First-principles data

AlSiSe (R-3m), at 300 K by r2SCAN+rVV10 → median velocity of phonons carrying heat along the best-conducting direction 2.5 km s⁻¹, median relaxation time τ of the heat carriers in the direction of maximum thermal conductivity 35 ps
PSe (P21/c), at 300 K by r2SCAN+rVV10 → median velocity of phonons carrying heat along the best-conducting direction 1.2 km s⁻¹, median relaxation time τ of the heat carriers in the direction of maximum thermal conductivity 7.1 ps
monoclinic LiAlP2S6 (C2/c, No. 15), for T = 600 K by r2SCAN+rVV10 → median group speed of heat-carrying modes in the direction of poorest heat conduction 2.0 km s⁻¹, median lifetime of heat-carrying phonons along the direction of lowest thermal conductivity 12 ps
monoclinic chromium antimony triselenide (CrSbSe3) (P2_1/m, No. 11), for T = 600 K by r2SCAN+rVV10 → median group speed of heat-carrying modes in the direction of poorest heat conduction 1.3 km s⁻¹, median lifetime of heat-carrying phonons along the direction of lowest thermal conductivity 54 ps
Co4MnS8 (C2/m), at 600 K by r²SCAN → median group speed of heat-carrying modes in the direction of poorest heat conduction 1.6 km s⁻¹, median lifetime of heat-carrying phonons along the direction of lowest thermal conductivity 8.5 ps
trigonal LaCuZnP2 (P3m1, No. 156), for T = 300 K by r²SCAN → median group speed of heat-carrying modes in the direction of poorest heat conduction 1.8 km s⁻¹, median lifetime of heat-carrying phonons along the direction of lowest thermal conductivity 15 ps
monoclinic RhSeF (C2/m, No. 12), for T = 300 K by r2SCAN+rVV10 → median velocity of phonons carrying heat along the best-conducting direction 2.1 km s⁻¹, median relaxation time τ of the heat carriers in the direction of maximum thermal conductivity 14 ps
monoclinic KCr5S8 (C2/m, No. 12), for T = 300 K by r²SCAN → median group speed of heat-carrying modes in the direction of poorest heat conduction 1.9 km s⁻¹, median lifetime of heat-carrying phonons along the direction of lowest thermal conductivity 9.8 ps
Bi2SiO5 (Cmc21), at 300 K by r²SCAN → median velocity of phonons carrying heat along the best-conducting direction 2.6 km s⁻¹, median relaxation time τ of the heat carriers in the direction of maximum thermal conductivity 0.88 ps
tetragonal EuBi2O4Br (P4/mmm, No. 123), for T = 600 K by r²SCAN → median group speed of heat-carrying modes in the direction of poorest heat conduction 1.6 km s⁻¹, median lifetime of heat-carrying phonons along the direction of lowest thermal conductivity 25 ps
hexagonal tungsten telluride (WTe2) (P-6m2, No. 187), for T = 600 K by r2SCAN+rVV10 → median velocity of phonons carrying heat along the best-conducting direction 1.8 km s⁻¹, median relaxation time τ of the heat carriers in the direction of maximum thermal conductivity 28 ps
CsDyCdSe3 (Cmcm), at 600 K by r2SCAN+rVV10 → median group speed of heat-carrying modes in the direction of poorest heat conduction 0.83 km s⁻¹, median lifetime of heat-carrying phonons along the direction of lowest thermal conductivity 6.1 ps
orthorhombic lead tetroxide (Pb3O4) (Pbam, No. 55), for T = 300 K by r²SCAN → median group speed of heat-carrying modes in the direction of poorest heat conduction 1.2 km s⁻¹, median lifetime of heat-carrying phonons along the direction of lowest thermal conductivity 19 ps
α-aluminium arsenate, for T = 300 K by r²SCAN → median group speed of heat-carrying modes in the direction of poorest heat conduction 1.9 km s⁻¹, median lifetime of heat-carrying phonons along the direction of lowest thermal conductivity 9.0 ps
AgIn3As2S2 (P-4m2), at 300 K by r2SCAN+rVV10 → median group speed of heat-carrying modes in the direction of poorest heat conduction 1.5 km s⁻¹, median lifetime of heat-carrying phonons along the direction of lowest thermal conductivity 48 ps
rhombohedral GeP2S6 (R3, No. 146), for T = 300 K by r2SCAN+rVV10 → median velocity of phonons carrying heat along the best-conducting direction 3.0 km s⁻¹, median relaxation time τ of the heat carriers in the direction of maximum thermal conductivity 19 ps
rhombohedral BiSbTe3 (R3m, No. 160), for T = 300 K by r2SCAN+rVV10 → median velocity of phonons carrying heat along the best-conducting direction 1.0 km s⁻¹, median relaxation time τ of the heat carriers in the direction of maximum thermal conductivity 14 ps
monoclinic Sb3O4Cl (P2/c, No. 13), for T = 300 K by r²SCAN → median group speed of heat-carrying modes in the direction of poorest heat conduction 1.3 km s⁻¹, median lifetime of heat-carrying phonons along the direction of lowest thermal conductivity 7.2 ps
rhombohedral ordered Mg0.5Hg0.5Se (R3m, No. 160), for T = 300 K by r2SCAN+rVV10 → median group speed of heat-carrying modes in the direction of poorest heat conduction 1.2 km s⁻¹, median lifetime of heat-carrying phonons along the direction of lowest thermal conductivity 41 ps
orthorhombic barium yttrium oxide (BaY2O4) (Pnma, No. 62), for T = 600 K by r²SCAN → median group speed of heat-carrying modes in the direction of poorest heat conduction 2.4 km s⁻¹, median lifetime of heat-carrying phonons along the direction of lowest thermal conductivity 8.8 ps
monoclinic ZrSeS (P2_1/m, No. 11), for T = 300 K by r2SCAN+rVV10 → median group speed of heat-carrying modes in the direction of poorest heat conduction 1.6 km s⁻¹, median lifetime of heat-carrying phonons along the direction of lowest thermal conductivity 57 ps
trigonal AlSiAsS (P3m1, No. 156), for T = 600 K by r2SCAN+rVV10 → median group speed of heat-carrying modes in the direction of poorest heat conduction 1.5 km s⁻¹, median lifetime of heat-carrying phonons along the direction of lowest thermal conductivity 42 ps
InS (Pnnm), at 600 K by r²SCAN → median group speed of heat-carrying modes in the direction of poorest heat conduction 1.3 km s⁻¹, median lifetime of heat-carrying phonons along the direction of lowest thermal conductivity 19 ps
triclinic Be2(BO3)(OH)·H2O (P1, No. 1), for T = 300 K by r2SCAN+rVV10 → median group speed of heat-carrying modes in the direction of poorest heat conduction 2.5 km s⁻¹, median lifetime of heat-carrying phonons along the direction of lowest thermal conductivity 7.7 ps